Calculated properties

With r²SCAN+rVV10, we obtain for K2VSe2S [P-1] a me* at 19° from [10−1] of 1.6 m_e, an electron effective mass me* (15° off the b-axis) of 3.6 m_e and a me* at 25° from [1−11] of 10 m_e.
Calculations on PbIn2PaCl8 [P2/m] with r²SCAN+rVV10 yield an electron effective mass along c of 23 m_e and an electron effective mass perpendicular to the bc plane of 36 m_e.
With r²SCAN+U+rVV10, we obtain for RbLiCrCl6 [C2] an electron mass in a direction 2° away from the perpendicular to the b–c plane of 0.93 m_e, an electron mass parallel to the b-axis of 5.6 m_e and a me* (2° from [001]) of 32 m_e.
With r2SCAN, we obtain for NaPuSiS4 [P-1] a me* at 4° from [1−10] of 3.7 m_e.